First-principles data

At the r2SCAN meta-GGA level, NaSrNiF6 (space group P-31c) shows a max. atomic spin moment m_s of 1.000 μ_B.
According to r2SCAN meta-GGA, Rb2K4Fe2O5 (space group C2/m) has a max. atomic spin moment m_s of 3.480 μ_B.
At the DFT (PBE) level, Hf10VSb5 (space group I422) shows a max. atomic spin moment m_s of 0.000 μ_B.
At the RPBE level, MnSbO3 (space group R3m) (-3% biaxial strain in the (0001) plane, other dimensions held) shows a max. atomic spin moment m_s of 3.652 μ_B.
At the DFT (PBEsol) level, La2V2O7 (space group Fd-3m) shows a max. atomic spin moment m_s of 1.010 μ_B.
At the PBE+U level, GdWC4 (space group Pbam) shows a max. atomic spin moment m_s of 6.980 μ_B.
At the revPBE level, perovskite TiFeO3 (space group Pnma) (+2% biaxial strain in the (100) plane) (remark: not the ground state) shows a max. atomic spin moment m_s of 3.678 μ_B. Measurements on unstrained TiFeO3 (ilmenite, R-3) find an ordered moment of 4 μB (for Fe).
At the DFT (PBEsol) level, HMnO2 (space group Pnma) (started as Pnma) (remark: not the ground state) shows a max. atomic spin moment m_s of 3.675 μ_B and a relative energy vs. the P21/c polymorph of 2.43 meV atom⁻¹.
According to PBE+U, MnSbO2F2 (space group C2/c) has a max. atomic spin moment m_s of 3.890 μ_B.
At the HSE06 hybrid DFT level, KLaCrO3 (space group Imm2) (remark: not the ground state) shows a max. atomic spin moment m_s of 2.770 μ_B.
At the PBE+U level, Fe4Co5Zn3O16 (space group P-4m2) shows a max. atomic spin moment m_s of 4.290 μ_B.
According to DFT (PBEsol), nickel oxide (space group R-3m) (+3% biaxial strain in the (11-20) plane) has a max. atomic spin moment m_s of 1.276 μ_B, a strain energy of 13.95 meV atom⁻¹ and an average in-plane normal stress (+ tensile, − compressive) of 8.482 GPa. In experiments on unstrained NiO (rhombohedral, R-3m), the ordered moment is 2 μB (for Ni, neutron diffraction).